According to HSE12s, TaNbCo3Cu (R3m) (+3% biaxial strain in the (0001) plane) has a density of states within about 0.2 eV of the Fermi level of 0.405 states/eV per atom, an energy relative to the unstrained cell of 25.97 meV/atom and a mean in-plane stress, positive in tension of 10.36 GPa.
According to HSE, cubic Er2CuAu (No. 225) has a density of states within about 0.2 eV of the Fermi level of 0.415 states/eV per atom, a spin polarisation near the Fermi level of -5.19 % and a largest spin moment on one atom of 3.020 μB.
At the LDA level, BaCuGe3 (I4mm) (on the lattice of BaAuGe3) shows a density of states within about 0.2 eV of the Fermi level of 0.265 states/eV per atom.
According to MS2, LaCuO3 (R-3c) (+2.4% uniaxial strain along [11-20]) has a density of states within about 0.2 eV of the Fermi level of 0.257 states/eV per atom.
At the HSE level, orthorhombic HfRhNiCu (No. 47) shows a density of states within about 0.2 eV of the Fermi level of 0.230 states/eV per atom and a mean Fermi velocity of 3.457 10⁵ m/s.
At the HSE level, D022 NbPd3 (I4/mmm) (-1.5% biaxial strain in the (110) plane) shows a density of states within about 0.2 eV of the Fermi level of 0.324 states/eV per atom, a mean Fermi velocity of 6.058 10⁵ m/s, an energy relative to the unstrained cell of 8.576 meV/atom and a mean in-plane stress, positive in tension of -6.143 GPa.
At the r²SCAN level, orthorhombic Sn2GePb5 (No. 35) (under biaxial strain of +3% in the (001) plane, other dimensions fixed) shows a density of states within about 0.2 eV of the Fermi level of 0.230 states/eV per atom, an energy relative to the unstrained cell of 15.01 meV/atom and a mean in-plane stress, positive in tension of 1.971 GPa.
According to HSE, orthorhombic TiCr3 (No. 71) has a density of states within about 0.2 eV of the Fermi level of 0.466 states/eV per atom and a mean Fermi velocity of 4.879 10⁵ m/s.